We ran r2SCAN+rVV10 with HSE06 band edges on PbTe(110) on BeO(11-20) (remark: this method missed its lab check) and found that its conduction band step from BeO to PbTe is -5.57 eV.
When Cu3VS4(100) on Bi2SiO5(100) is calculated with r2SCAN+rVV10 with HSE06 band edges (remark: this method missed its lab check), the conduction band step from Bi2SiO5 to Cu3VS4 is 0.16 eV.
We ran HSE06 hybrid DFT on MgSiAs2(001) on AlAs(100), lattice match 2 (remark: not checked against measurements) and found that its conduction band step from AlAs to MgSiAs2 is 0.03 eV.
When BiAlO3(11-20) on AlP(110) is calculated with r2SCAN+rVV10 with HSE06 band edges, the conduction band step from AlP to BiAlO3 is -0.49 eV.
We ran r2SCAN+rVV10 with HSE06 band edges on Pbca PdSe2(001) on C2/c V2Se9(110) and found that its conduction band step from V2Se9 to PdSe2 is -0.56 eV.
We ran r2SCAN+rVV10 with HSE06 band edges on BiNbO4(010) on AlP(110) (remark: this method missed its lab check) and found that its conduction band step from AlP to BiNbO4 is 0.28 eV.
When PbF2(110) on Li3NbO4(110) is calculated with r2SCAN+rVV10 with HSE06 band edges (remark: this method missed its lab check), the conduction band step from Li3NbO4 to PbF2 is -0.53 eV.
When GeSb2Te4(0001) on MgTiO3(0001) is calculated with r2SCAN+rVV10 with HSE06 band edges (remark: this method missed its lab check), the conduction band step from MgTiO3 to GeSb2Te4 is -3.23 eV.
We ran r2SCAN+rVV10 with HSE06 band edges on PbSe(111) on InGaZnO4(11-20) (remark: this method missed its lab check) and found that its conduction band step from InGaZnO4 to PbSe is -0.43 eV.
We ran r2SCAN+rVV10 with HSE06 band edges on MoSe2(0001) on TlI(010) (remark: this method missed its lab check) and found that its conduction band step from TlI to MoSe2 is -0.80 eV.
When RuSe2(100) on BiInO3(110) is calculated with r2SCAN+rVV10 with HSE06 band edges, the conduction band step from BiInO3 to RuSe2 is -1.57 eV.
When Pnma Ca3SiO(100) on Pnma PbCl2(100) is calculated with r2SCAN+rVV10 with HSE06 band edges (remark: this method missed its lab check), the conduction band step from PbCl2 to Ca3SiO is 0.39 eV.
When Zr3GeO8(001) on Bi12GeO20(100) is calculated with r2SCAN+rVV10 with HSE06 band edges (remark: this method missed its lab check), the conduction band step from Bi12GeO20 to Zr3GeO8 is 1.65 eV.
We ran r2SCAN+rVV10 with HSE06 band edges on SrO(100) on BiInO3(110) and found that its conduction band step from BiInO3 to SrO is 1.36 eV.